Rb2HfBr4I2 (C2/m); r²SCAN; volume: 38.2 Å³ per atom
MgAg$_2$SiS$_4$ (I-42m, no. 121), at 4 GPa; GGA-PBEsol; lowest optical phonon at the zone centre (negative if imaginary): 34.11 cm⁻¹; mean electronic relative permittivity: 6.186; long-wavelength refractive index (mean over directions): 2.487; birefringence (extraordinary less ordinary index): 0.146
SrTiPd$_2$Al (I-4m2, no. 119); r²SCAN; density of states within about 0.2 eV of the Fermi level: 1.123 states/eV per atom; Drude plasma energy (mean over directions): 2.967 eV; Drude plasma energy (in the basal plane): 3.341 eV; Drude plasma energy (along c): 2.021 eV; resistivity times mean free path, ρλ (mean over directions): 14.33 10⁻¹⁶ Ω m²; resistivity times mean free path, ρλ (in the basal plane): 11.65 10⁻¹⁶ Ω m²
NaLiCuPS4 (I-4); LDA; shear modulus (Hill average): 15.83 GPa; Young's modulus (Hill average): 42.75 GPa; elastic constant C11: 81.10 GPa; elastic constant C12: 42.31 GPa; elastic constant C13: 42.16 GPa; elastic constant C33: 44.31 GPa
NbMo$_2$Cu (P4/mmm, no. 123); GGA-PBEsol; energy of formation: 0.14 eV per atom
Ni$_3$PdGa$_8$ (Pm-3m, no. 221); WC; computed band gap: 0.00 eV
AlB$_3$N$_4$ (P-4m2, no. 115), at 6 GPa; r²SCAN (remark: without LO-TO splitting); top optical phonon: 1202 cm⁻¹
MgHg5Se4Te2 (P3m1); PET-OMat-S (machine-learned potential) (remark: without LO-TO splitting); top optical phonon: 232 cm⁻¹